First-principles data

| crystal | case | theory | interatomic distance d_Si–Ga from the defect Si, averaged over 4 adjacent Ga atoms [angstrom] |
|---|---|---|---|
| gallium nitride | silicon on the nitrogen site (Si_{N}), trigonal C_3v center, charge q = -1 | PBEsol at r2SCAN's lattice | 2.197 |